DFT results

CdIn4Sb4S (R3m, #160) was studied in DFT-HSE06 (remark: k-mesh untested), where its lattice thermal conductivity along a at 300 K by the Boltzmann equation in HSE06 equals 3.75 W/(m K), its lattice thermal conductivity along b at 300 K by the Boltzmann equation in HSE06 equals 3.75 W/(m K), its lattice thermal conductivity along c at 300 K by the Boltzmann equation in HSE06 equals 3.42 W/(m K), its mean lattice thermal conductivity with one isotope of each element at 300 K by the Boltzmann equation in HSE06 equals 3.65 W/(m K) and its lattice thermal conductivity in its best direction at 300 K by the Boltzmann equation in HSE06 equals 3.75 W/(m K). NiTi2O5 (C2/c, #15) was studied in r2SCAN+U, where its volume equals 10.5 Å³ per atom. Within DFT-r2SCAN, the (11-20) face of CdAl2O4 (R-3, #148) is found to have an ionization energy of 6.03 eV. ordered Hf0.875Zr0.125O2 (P-1, #2) was studied in DFT-HSE06, where its calculated band gap with spin-orbit coupling equals 5.59 eV.